Calculated properties

DFT (PBE) predicts that Ti2SnGeO8 (Immm) (remark: doubtful: the cell and its end members may not have kept one structure) has a ΔE_mix vs. Cmmm TiSnO₄ and Cmmm TiGeO₄ of 7.486 meV/atom.